## Pnma Cs2S(001) on Pna21 BiInO3(100)
r²SCAN+rVV10 with HSE06 band edges results
remark: this method missed its lab check
conduction offset (film less substrate): 0.46 eV

## Bi6GeTe10 (space group R-3m), holes
r²SCAN with spin–orbit coupling results
remark: The undoped crystal's own electrons and holes change the coefficient by 10 μV/K or more up to 10¹⁹ per cm³ at 300 K, up to 10²⁰ at 600 K and up to 10²⁰ at 900 K, and the second set's often at heavier doping and lower temperature too. Those values, of which some even have their sign reversed, hang on the gap, and on giving electrons and holes the same relaxation time. r2SCAN usually makes a gap too narrow. HSE06 gives these bands a gap of 0.02 eV
Seebeck coefficient at 900 K (doping 1e+19 per cm³): 0 μV/K

## a-Si22.9La8.7Ca4.7O63.6
r²SCAN+U with HSE06's shift results
remark: a learned potential made the glass
computed Tauc gap: 6.247 eV
refractive index at 633 nm: 1.669

## H6Li2O6Sn (space group P21/c), holes
HSE06 with spin–orbit coupling results
remark: The holes are so heavy that they may hop rather than move in bands, which the calculation assumes
highest power factor over relaxation time (900 K): 12 ×10¹⁰ W/(m K² s)

## AgP2O6 (space group Cmcm), at 300 K
DFT-r2SCAN results
lattice thermal conductivity: 5.6 W/(m K)
isotopically pure lattice thermal conductivity: 5.6 W/(m K)
lattice thermal conductivity in 100 nm grains: 4.9 W/(m K)
lattice thermal diffusivity: 2.6 mm²/s
isochoric heat capacity: 2.14 MJ/(m³ K)
heat capacity weighted anharmonic linewidth percent of frequency: 2.1

## IrY2Zn (space group Amm2), 193Ir Mössbauer resonance
DFT-r2SCAN results
quadrupole splitting (Ir): 2.51 mm/s
field gradient Vzz (Ir): 16.2 ×10²¹ V/m²
field gradient's asymmetry (Ir): 0.15

## Ba3P14 (space group P21/c)
r²SCAN with spin–orbit coupling results
undoped carriers of each sign (900 K): 2e+15 per cm³

## AgAuF3 (space group P21/c), 197Au Mössbauer resonance
DFT-r2SCAN results
quadrupole splitting (Au): -0.85 mm/s
field gradient Vzz (Au): -7.45 ×10²¹ V/m²
field gradient's asymmetry (Au): 0.66

## Cl18Cs2Ta6Tl (space group R-3)
r²SCAN+rVV10 results
volume: 25.9 Å³/atom

## CaHfNbIr2 (space group I-4m2)
DFT-r2SCAN results
quadrupole coupling size (Hf): 2225 MHz
highest NQR line (Hf): 477 MHz

## NiPt8Au2 (space group C2/m), 197Au Mössbauer spectrum
DFT-r2SCAN results
quadrupole splitting (Au): -0.27 mm/s
field gradient Vzz (Au): -2.39 ×10²¹ V/m²
field gradient's asymmetry (Au): 0.71

## HfZr2Ir2In3 (space group Amm2)
DFT-r2SCAN results
field gradient Vzz (Ir): 25.0 ×10²¹ V/m²
field gradient's asymmetry (Ir): 0.05
quadrupole coupling size (Ir): 493 MHz
highest NQR line (Ir): 246 MHz

## CoRuSnZn (space group F-43m)
DFT-r2SCAN results
Neel temperature: 360 K

## AlAs3In2 (space group I-4m2), Cr atom occupying an In lattice site
DFT-HSE06 results
transition level above valence band (0/-1): 0.67 eV
transition level below conduction band (0/-1): 0.45 eV

## Cu2O (space group Cmcm)
DFT-r2SCAN results
electron polaron mass: 1.3 m_e
hole polaron mass: 1.1 m_e

## a-SbTeSe (atomic ratio Sb:Te:Se = 15:75:10)
DFT-r2SCAN results
static dielectric constant: 36.205